Computed values

hybrid DFT (HSE06) run on BiIn3Sn [C2/m], Cd substituting for In (next to 3 Bi, 6 In and 3 Sn), 1-in-18 replacement (remark: doubtful: it includes the strain energy of another functional's geometry) finished: ΔE_sub = 0.2 eV
hybrid DFT (HSE06) run on Al3FeSi2 [Pbcn], Co substituting for Fe, 1-in-4 replacement finished: ΔE_sub = -0.8 eV
vdW-DF-cx run on thortveitite-type Ge2In2O7, Ta substituting for Ge, 1-in-8 replacement (remark: doubtful: it includes the strain energy of another functional's geometry) finished: ΔE_sub = -3.9 eV
MACE-MPA-0 (machine-learned potential) run on Ta2VSi2 [P4/mbm], Cr substituting for V, 1 in 6 finished: ΔE_sub = 0.6 eV
r²SCAN+SOC run on Al2InTi3 [P4/mmm], Nb substituting for Ti (next to 8 Al and 4 Ti), 1-in-12 replacement finished: ΔE_sub = 0.1 eV
AM05 run on Rb2ZrCl4Br2 [C2/m], Y substituting for Zr, 1 in 4 (remark: doubtful: it includes the strain energy of another functional's geometry) finished: ΔE_sub = 1.0 eV
r²SCAN-L run on Ba2ScAgO4 [P4/mmm], Ti substituting for Sc, 1 in 4 (remark: doubtful: it includes the strain energy of another functional's geometry) finished: ΔE_sub = 0.8 eV
DFT (r2SCAN) run on Ca4GeN8Sn3 [R-3m], Sb substituting for Sn, 1-in-6 replacement (remark: doubtful) finished: ΔE_sub = 2.0 eV